DFT results

- Hf4RhZr [P4/mmm], Y_Hf (12-fold site), doped with 25% yttrium: PBEsol+DMFT largest lasting moment of a d shell in the paramagnet 0.060 μB, largest instantaneous moment of a d shell 1.223 μB